Calculations on Rb2Ge2S5 (C2/c) with r2SCAN+rVV10 yield an energy spacing of the two uppermost valence bands of 0.00 eV.
With r2SCAN, we obtain for Y2Te4SO14 (P-1) an energy spacing of the two uppermost valence bands of 0.00 eV.